With r2SCAN+rVV10, we obtain for Sr6Bi2AsI3 [C2/m] a 4p-projected electron count per As site in the occupied bands of 5.0, an As 4p-band center vs. VBM (occupied states) of -1.03 eV, a 5p-projected electron count per I site in the occupied bands of 5.7 and an I 5p-band center vs. VBM (occupied states) of -4.06 eV.

With r2SCAN+rVV10, we obtain for TlAuBr6 [P-1] a 6s-projected electron count per Tl site in the occupied bands of 1.2, a Tl 6s-band center vs. VBM (occupied states) of -5.71 eV, a 6p-projected electron count per Tl site in the occupied bands of 1.4, a 5d-projected electron count per Au site in the occupied bands of 9.2, an Au 5d-band center vs. VBM (occupied states) of -3.73 eV and a 4p-projected electron count per Br site in the occupied bands of 5.2.

Calculations on TlAuI6 [P-1] with r2SCAN+rVV10 yield a 6s-projected electron count per Tl site in the occupied bands of 2.0, a Tl 6s-band center vs. VBM (occupied states) of -4.15 eV, a 6p-projected electron count per Tl site in the occupied bands of 0.9, a 5d-projected electron count per Au site in the occupied bands of 9.3, an Au 5d-band center vs. VBM (occupied states) of -4.22 eV and a 5p-projected electron count per I site in the occupied bands of 5.1.

Calculations on SrZn2GaSi [Imm2] with r2SCAN meta-GGA yield a 3d-projected electron count per Zn site in the occupied bands of 10, an occupied Zn 3d band center relative to the Fermi level of -7.67 eV, a 4s-projected electron count per Ga site in the occupied bands of 1.4, an occupied Ga 4s band center relative to the Fermi level of -6.58 eV, a 4p-projected electron count per Ga site in the occupied bands of 2.8 and an occupied Ga 4p band center relative to the Fermi level of -3.48 eV.

Calculations on Y2Ir3PdGe4 [P-4m2] with r2SCAN meta-GGA yield a 4s-projected electron count per Ge site in the occupied bands of 1.4, an occupied Ge 4s band center relative to the Fermi level of -9.62 eV, a 4p-projected electron count per Ge site in the occupied bands of 2.8 and an occupied Ge 4p band center relative to the Fermi level of -4.07 eV.

Calculations on Na2BaCeSe4 [P2/m] with r2SCAN+rVV10 yield a 5p-projected electron count per Ba site in the occupied bands of 6.0, a Ba 5p-band center vs. VBM (occupied states) of -11.80 eV, a 5d-projected electron count per Ce site in the occupied bands of 2.1, a 4f-projected electron count per Ce site in the occupied bands of 1.0, a Ce 4f-band center vs. VBM (occupied states) of -0.72 eV and a 4p-projected electron count per Se site in the occupied bands of 4.9.

Calculations on PtSbP [P21/c] with r2SCAN meta-GGA yield a 3p-projected electron count per P site in the occupied bands of 3.6 and an occupied P 3p band center relative to the Fermi level of -4.30 eV.

With r2SCAN meta-GGA, we obtain for Y12Ni6Te [Im-3] a 4d-projected electron count per Y site in the occupied bands of 2.1, an occupied Y 4d band center relative to the Fermi level of -1.55 eV, a 3d-projected electron count per Ni site in the occupied bands of 8.9, an occupied Ni 3d band center relative to the Fermi level of -2.00 eV, a 5s-projected electron count per Te site in the occupied bands of 1.7 and an occupied Te 5s band center relative to the Fermi level of -12.49 eV.

With r2SCAN+rVV10, we obtain for C10H16N2O8Pd [P1] a 2p-projected electron count per N site in the occupied bands of 4.0, a N 2p-band center vs. VBM (occupied states) of -5.86 eV, a 1s-projected electron count per H site in the occupied bands of 0.6, a H 1s-band center vs. VBM (occupied states) of -5.91 eV, a 4d-projected electron count per Pd site in the occupied bands of 8.7 and a Pd 4d-band center vs. VBM (occupied states) of -1.34 eV.

Calculations on Ca2Ag2BiSb [Pm] with r2SCAN+rVV10 yield a 5s-projected electron count per Sb site in the occupied bands of 1.8, an occupied Sb 5s band center relative to the Fermi level of -9.90 eV, a 5p-projected electron count per Sb site in the occupied bands of 4.5 and an occupied Sb 5p band center relative to the Fermi level of -2.87 eV.

With r2SCAN meta-GGA, we obtain for Ag2SnV3S6 [P-62m] a 3d-projected electron count per V site in the occupied bands of 3.9, an occupied V 3d band center relative to the Fermi level of -2.43 eV, a 3p-projected electron count per S site in the occupied bands of 4.5 and an occupied S 3p band center relative to the Fermi level of -4.02 eV.

With r2SCAN+U, we obtain for BaYCo2O5 [P1] a 5p-projected electron count per Ba site in the occupied bands of 5.9, an occupied Ba 5p band center relative to the Fermi level of -12.03 eV, a 4d-projected electron count per Y site in the occupied bands of 1.2, an occupied Y 4d band center relative to the Fermi level of -4.02 eV, a 3d-projected electron count per Co site in the occupied bands of 7.1 and an occupied Co 3d band center relative to the Fermi level of -4.05 eV.